According to r2SCAN on HSE06 geometries, the V(Mg)-Ti(Mg) associate in MgO (charge -2, spin 1, about C2v symmetry, nucleus: O with 5 Mg at 2.02 to 2.11 Å and 1 Ti at 2.20 Å, 2.2 Å from the atom with the most spin, mean of 2 alike) (remark: in a test radical the isotropic part was over 25% off the all-electron value) has an isotropic ¹⁷O hyperfine coupling a of -2.35 MHz and an axial ¹⁷O hyperfine coupling b (A∥ = a + 2b) of 1.55 MHz.
At the r2SCAN-D4//ωB97X-D3(BJ) level, the product complex of the gas-phase ligand exchange Mo((CH3)3CN)2(N(CH3)2)2 + Al(CH3)3 → Mo((CH3)3CN)2(N(CH3)2)(CH3) + Al(N(CH3)2)(CH3)2 (S = 0) (remark: not checked against measurements) shows an enthalpy at 298 K relative to the separated reactants of -160.7 kJ/mol.
At the r2SCAN ΔSCF on r2SCAN+rVV10 geometries level, an In atom (in C2H6In; bonded to 2 C, and to 2 O of the surface) of the adsorbed product of the step O-H* + InMe3 → O-InMe2* + CH4 on Al2O3 (amorphous, 7.2 surface OH per nm²) (adsorbed at an areal density of 0.90/nm²) (remark: not checked against measurements; one small patch, and a learned potential made the glass; the surface is metastable, as it has a lower form; the product may have lower forms) shows a core-level In 3d5/2 binding-energy shift (relative to In bonded to 3 C in gaseous InMe3) of -0.28 eV, an initial-state part of the In 3d5/2 shift (relative to In bonded to 3 C in gaseous InMe3) of 0.56 eV and a final-state (screening) part of the In 3d5/2 shift (relative to In bonded to 3 C in gaseous InMe3) of -0.84 eV.
According to HSE06 hybrid DFT, a Cd(In) center in InSb (each chemical potential set to the energy per atom of the pure element) (remark: an unsure finite-size correction; not checked against measurements) has a formation energy with Fermi level in mid gap of 0.56 eV, a most stable charge with Fermi level in mid gap of -1 e and a formation energy with Fermi level at valence band top (charge -1) of 0.74 eV.
At the r2SCAN+rVV10 level, a C atom (bonded to 3 H and Al; one of 3 alike) of intact adsorbed AlMe3 on OH- and NH-covered beta-phase Si3N4(0001) (6.0 and 6.0 per nm², respectively) (adsorbed at an areal density of 0.67/nm²) (remark: the surface is metastable, as it has a lower form) shows a bond length C-H of 1.10 Å, a bond length C-Al of 1.98 Å and a height above the adsorbate-free surface's top heavy atom of 2.0 Å.
At the optB88-vdW//rev-vdW-DF2 level, the reaction HCHO* → HCO* + H* on Mo(110) precovered with 2.9 (CH3)3CN per nm² (1.75 nm² cell) (remark: the same calculation in rev-vdW-DF2 missed its lab check on clean surfaces' barriers; the clean surface's cell may differ in width) shows an energy of the transition state less that on the clean surface, both relative to the gas of 0.16 eV.
According to HSE06 hybrid DFT, Fe_Ga near the a-Al2O3/a-InGaZnO4 interface (within a-InGaZnO4, 0.4 Å beyond interface 2, first shell of 5 O) (remark: one site in one model; one charge is only metastable; the glass itself may hold the carrier; includes rebonding) has a vertical level above valence band of amorphous InGaZnO4 (charge -1 to 0) of 1.36 eV, a relaxation energy after the vertical transition (charge -1 to 0) of 1.56 eV and a mass-weighted displacement ΔQ between the charge states (0/-1) of 6.6 amu^½ Å.
At the RPBE//r2SCAN+rVV10 level, the reaction Sr(OiPr)2* → Sr vacancy + Sr(OiPr)2(g) at a top Sr atom (originally bonded to 7 F) on SrF2(111) (1.29 nm² cell) (remark: not checked against measurements) shows a desorption energy of the etch product of 4.20 eV.
At the ωB97M-V//r2SCAN+rVV10 level, the reaction SiH4(g) → SiH3* + H* (dissociative adsorption; SiH3 goes to the As atom and H to the In atom) at two bonded surface atoms (bare In and bare As) on unpassivated clean InAs(110) surface (1.57 nm² supercell) (remark: r2SCAN+rVV10 missed its lab check on barriers) shows an activation barrier (from the adsorbed state) of 1.49 eV, a transition-state energy (relative to the separated reactants) of 1.12 eV, a reverse barrier of 0.44 eV and an overall barrier (largest rise from any state to a later one) of 1.49 eV.
According to r2SCAN on r2SCAN+rVV10 geometries, intact adsorbed EtOH on AlN(0001), with three F for every four top Al atoms (coverage 1.00 per nm²) (remark: the slab has an unscreened polarization field; a bond of the surface opens) has a shift of the vacuum level by the adsorbate (relative to the adsorbate-free surface) of -0.33 eV.
At the DD-PBE0 on HSE06 geometries level, the N(O)-N(O) associate in monoclinic ZrO2 (charge +2, spin 1, on the O site with 3 Zr at a mean 2.09 Å and the O site with 3 Zr at a mean 2.09 Å, about C1 symmetry, nucleus: Zr with 6 O at 2.03 to 2.31 Å and 1 N at 2.35 Å, 3.13 Å from the atom with the most spin) (remark: the ground state is unsure; the isotropic part lacks core polarization) shows an axial ⁹¹Zr hyperfine coupling b (A∥ = a + 2b) of -3.80 MHz.
According to r2SCAN on HSE06 geometries, the Sc(Hf)-Sc(Hf) associate in baddeleyite-type HfO2 (charge -1, spin 1/2, about C1 symmetry, nucleus: O with 3 Hf at 2.04 to 2.18 Å, 2.71 Å from the atom with the most spin) (remark: this charge is never the stable one) has a net spin on the atom (in its Voronoi cell) of 0.063 electrons.